DFT results

With r2SCAN+rVV10, we obtain for O-deficient, Ca-doped monoclinic Hf0.5Zr0.5O2 (P21/c), 3.12% of cation sites holding Ca and 1.56% of O sites empty for charge neutrality (coherent with the (001) plane of the polar phase at +3% biaxial strain, in its own most stable orientation, one SQS supercell (Zr16Hf15CaO63)) (remark: not checked against measurements) a minimum pseudocubic lattice parameter of 5.105 Å, a b_pc (a_pc ≤ b_pc ≤ c_pc) of 5.196 Å and a longest cell edge in the pseudocubic setting of 5.411 Å.
Calculations on tetragonal (P42/nmc) ZrO2 with Ba on 6.25% of the cation sites and compensating vacancies on 3.12% of the O sites (clamped to the polar phase's (001) plane at -2% biaxial strain, in its own lowest orientation, one quasi-random Zr30Ba2O62 cell) with r2SCAN meta-GGA (remark: not checked against measurements; the tetragonal cell is distorted, and is tetragonal only on average) yield a minimum pseudocubic lattice parameter of 4.971 Å, a b_pc (a_pc ≤ b_pc ≤ c_pc) of 5.224 Å and a longest cell edge in the pseudocubic setting of 5.307 Å.
Calculations on Sc/Ta co-doped tetragonal Hf0.5Zr0.5O2 (P42/nmc) with 12.5% Sc and 12.5% Ta on the cation sites (stress-free, Hf12Zr12Sc4Ta4O64 SQS supercell, one configuration) with DFT-LDA (remark: not checked against measurements) yield a minimum pseudocubic lattice parameter of 5.004 Å, a b_pc (a_pc ≤ b_pc ≤ c_pc) of 5.013 Å and a longest cell edge in the pseudocubic setting of 5.099 Å.
With r2SCAN meta-GGA, we obtain for O-deficient, Ga-doped monoclinic ZrO2 (P21/c), 6.25% of cation sites holding Ga and 1.56% of O sites empty for charge neutrality (coherent with the (001) plane of the polar phase at 0% biaxial strain, in its own most stable orientation, one SQS supercell (Zr30Ga2O63)) (remark: not checked against measurements) a minimum pseudocubic lattice parameter of 5.062 Å, a b_pc (a_pc ≤ b_pc ≤ c_pc) of 5.281 Å and a longest cell edge in the pseudocubic setting of 5.314 Å.
Calculations on the antipolar Pbca phase of ZrO2 with Y substituted on 18.8% of the cation sites and 4.69% of the O sites vacant for charge compensation (stress-free, Zr26Y6O61 SQS supercell, one configuration) with r2SCAN meta-GGA (remark: the antipolar phase is strongly distorted; a more distorted form of the stress-free antipolar phase is lower) yield a minimum pseudocubic lattice parameter of 5.113 Å, a b_pc (a_pc ≤ b_pc ≤ c_pc) of 5.172 Å and a longest cell edge in the pseudocubic setting of 5.267 Å.
With r2SCAN+rVV10, we obtain for monoclinic (P21/c) Hf0.5Zr0.5O2 with Mn on 9.38% of the cation sites and compensating vacancies on 4.69% of the O sites (stress-free, one quasi-random Zr15Hf14Mn3O61 cell) (remark: not checked against measurements) a minimum pseudocubic lattice parameter of 5.136 Å, a b_pc (a_pc ≤ b_pc ≤ c_pc) of 5.150 Å and a longest cell edge in the pseudocubic setting of 5.299 Å.
Calculations on vacancy-compensated antipolar Pbca-ZrO2 (12.5 cation% Y, 6.25 cation% Ce, 3.12% of O sites vacant) (stress-free, Zr26Y4Ce2O62 SQS supercell, one configuration) with r2SCAN+rVV10 (remark: the antipolar phase is strongly distorted) yield a minimum pseudocubic lattice parameter of 5.118 Å, a b_pc (a_pc ≤ b_pc ≤ c_pc) of 5.170 Å and a longest cell edge in the pseudocubic setting of 5.253 Å.
Calculations on monoclinic (P21/c) ZrO2 with La on 12.5% of the cation sites and compensating vacancies on 3.12% of the O sites (stress-free, one quasi-random Zr28La4O62 cell) with r2SCAN meta-GGA (remark: not checked against measurements) yield a minimum pseudocubic lattice parameter of 5.230 Å, a b_pc (a_pc ≤ b_pc ≤ c_pc) of 5.277 Å and a longest cell edge in the pseudocubic setting of 5.385 Å.
Calculations on Ti-doped t-Hf0.5Zr0.5O2 (P42/nmc, 6.25% Ti on cation sites) (coherent with the (111) plane of the polar phase at +2% biaxial strain, in its own most stable orientation, one SQS supercell (Hf15Zr15Ti2O64)) with r2SCAN+rVV10 (remark: not checked against measurements; the tetragonal cell is distorted, and is tetragonal only on average) yield a minimum pseudocubic lattice parameter of 5.050 Å, a b_pc (a_pc ≤ b_pc ≤ c_pc) of 5.103 Å and a longest cell edge in the pseudocubic setting of 5.235 Å.
With DFT-LDA, we obtain for Al,Ge-codoped t-ZrO2 (P42/nmc) with 12.5% Al and 6.25% Ge on the cation sublattice and 3.12% of O sites vacant for charge compensation (stress-free, Zr26Al4Ge2O62 SQS supercell, one configuration) (remark: not checked against measurements; the tetragonal cell is distorted, and is tetragonal only on average) a minimum pseudocubic lattice parameter of 4.989 Å, a b_pc (a_pc ≤ b_pc ≤ c_pc) of 5.000 Å and a longest cell edge in the pseudocubic setting of 5.110 Å.
Calculations on Y-doped m-HfO2 (space group P21/c), 6.25 cat.% Y, with 1.56% compensating and 1.56% uncompensated vacancies on the O sites (stress-free, Hf30Y2O62 SQS supercell, one configuration) with r2SCAN+rVV10 (remark: not checked against measurements) yield a minimum pseudocubic lattice parameter of 5.107 Å, a b_pc (a_pc ≤ b_pc ≤ c_pc) of 5.196 Å and a longest cell edge in the pseudocubic setting of 5.270 Å.
With DFT (PBEsol), we obtain for the polar Pca2₁ phase of Hf0.5Zr0.5O2 with 6.25 cat.% Sc and compensating vacancies on 1.56% of O sites (coherent with the (111) plane of the polar phase at -3% biaxial strain, in its own most stable orientation, one SQS supercell (Hf15Zr15Sc2O63)) (remark: not checked against measurements) a minimum pseudocubic lattice parameter of 4.991 Å, a b_pc (a_pc ≤ b_pc ≤ c_pc) of 5.024 Å and a longest cell edge in the pseudocubic setting of 5.162 Å.
With HSE06 hybrid DFT, we obtain for Sc-doped t-ZrO2 (P42/nmc) with 6.25% cation substitution, 1.56% charge-compensating and 3.12% uncompensated O vacancies per O site (stress-free, Zr30Sc2O61 SQS supercell, one configuration) (remark: not checked against measurements) a minimum pseudocubic lattice parameter of 5.068 Å, a b_pc (a_pc ≤ b_pc ≤ c_pc) of 5.069 Å and a longest cell edge in the pseudocubic setting of 5.171 Å.
With r2SCAN meta-GGA, we obtain for vacancy-compensated antipolar Pbca-ZrO2 (6.25 cation% Gd, 3.12 cation% Si, 1.56% of O sites vacant) (stress-free, Zr29Gd2SiO63 SQS supercell, one configuration) (remark: not checked against measurements) a minimum pseudocubic lattice parameter of 5.075 Å, a b_pc (a_pc ≤ b_pc ≤ c_pc) of 5.126 Å and a longest cell edge in the pseudocubic setting of 5.270 Å.
With DFT (PBEsol), we obtain for Ce-doped t-HfO2 (P42/nmc, 6.25% Ce on cation sites) (coherent with the (001) plane of the polar phase at -1% biaxial strain, in its own most stable orientation, one SQS supercell (Hf30Ce2O64)) (remark: not checked against measurements) a minimum pseudocubic lattice parameter of 4.995 Å, a b_pc (a_pc ≤ b_pc ≤ c_pc) of 5.089 Å and a longest cell edge in the pseudocubic setting of 5.195 Å.
With r2SCAN meta-GGA, we obtain for O-deficient, Er-doped monoclinic ZrO2 (P21/c), 18.8% of cation sites holding Er and 4.69% of O sites empty for charge neutrality (stress-free, Zr26Er6O61 SQS supercell, one configuration) (remark: not checked against measurements) a minimum pseudocubic lattice parameter of 5.217 Å, a b_pc (a_pc ≤ b_pc ≤ c_pc) of 5.241 Å and a longest cell edge in the pseudocubic setting of 5.361 Å.
With r2SCAN meta-GGA, we obtain for La-doped t-ZrO2 (P42/nmc) with 6.25% cation substitution, 1.56% charge-compensating and 3.12% uncompensated O vacancies per O site (stress-free, Zr30La2O61 SQS supercell, one configuration) (remark: not checked against measurements) a minimum pseudocubic lattice parameter of 5.123 Å, a b_pc (a_pc ≤ b_pc ≤ c_pc) of 5.129 Å and a longest cell edge in the pseudocubic setting of 5.236 Å.
Calculations on the antipolar Pbca phase of ZrO2 with Li substituted on 6.25% of the cation sites and 4.69% of the O sites vacant for charge compensation (stress-free, Zr30Li2O61 SQS supercell, one configuration) with r2SCAN+rVV10 (remark: not checked against measurements) yield a minimum pseudocubic lattice parameter of 5.021 Å, a b_pc (a_pc ≤ b_pc ≤ c_pc) of 5.123 Å and a longest cell edge in the pseudocubic setting of 5.239 Å.
Calculations on monoclinic (P21/c) HfO2 with Eu on 12.5% of the cation sites and compensating vacancies on 3.12% of the O sites (stress-free, one quasi-random Hf28Eu4O62 cell) with DFT (PBEsol) (remark: not checked against measurements) yield a minimum pseudocubic lattice parameter of 5.155 Å, a b_pc (a_pc ≤ b_pc ≤ c_pc) of 5.209 Å and a longest cell edge in the pseudocubic setting of 5.310 Å.
With DFT (PBEsol), we obtain for Ca-doped tetragonal (P42/nmc) ZrO2 with Ca on 3.12% of cation sites and compensating vacancies on 1.56% of O sites (coherent with the (001) plane of the polar phase at -2% biaxial strain, in its own most stable orientation, one SQS supercell (Zr31CaO63)) (remark: not checked against measurements) a minimum pseudocubic lattice parameter of 4.953 Å, a b_pc (a_pc ≤ b_pc ≤ c_pc) of 5.115 Å and a longest cell edge in the pseudocubic setting of 5.154 Å.
With DFT (PBEsol), we obtain for tetragonal (P42/nmc) Hf0.5Zr0.5O2 with Al on 6.25% of the cation sites and compensating vacancies on 1.56% of the O sites (clamped to the polar phase's (111) plane at -2% biaxial strain, in its own lowest orientation, one quasi-random Hf15Zr15Al2O63 cell) (remark: not checked against measurements; the tetragonal cell is distorted, and is tetragonal only on average) a minimum pseudocubic lattice parameter of 5.069 Å, a b_pc (a_pc ≤ b_pc ≤ c_pc) of 5.085 Å and a longest cell edge in the pseudocubic setting of 5.206 Å.
Calculations on Hf0.5Zr0.5O2, antipolar o-phase (Pbca), Ge on 3.12% of cation sites, 1.56% of O sites vacant and uncompensated (stress-free, Zr16Hf15GeO63 SQS supercell, one configuration) with r2SCAN meta-GGA (remark: not checked against measurements) yield a minimum pseudocubic lattice parameter of 5.022 Å, a b_pc (a_pc ≤ b_pc ≤ c_pc) of 5.095 Å and a longest cell edge in the pseudocubic setting of 5.259 Å.
Calculations on O-deficient, Mg-doped monoclinic HfO2 (P21/c), 3.12% of cation sites holding Mg and 1.56% of O sites empty for charge neutrality (coherent with the (001) plane of the polar phase at -1% biaxial strain, in its own most stable orientation, one SQS supercell (Hf31MgO63)) with r2SCAN+rVV10 (remark: not checked against measurements) yield a minimum pseudocubic lattice parameter of 4.965 Å, a b_pc (a_pc ≤ b_pc ≤ c_pc) of 5.171 Å and a longest cell edge in the pseudocubic setting of 5.290 Å.
Calculations on Ti-doped orthorhombic Pbcn HfO2 with 3.12% of cation sites doped (stress-free, Hf31TiO64 SQS supercell, one configuration) with DFT-LDA (remark: not checked against measurements) yield a minimum pseudocubic lattice parameter of 4.872 Å, a b_pc (a_pc ≤ b_pc ≤ c_pc) of 5.137 Å and a longest cell edge in the pseudocubic setting of 5.639 Å.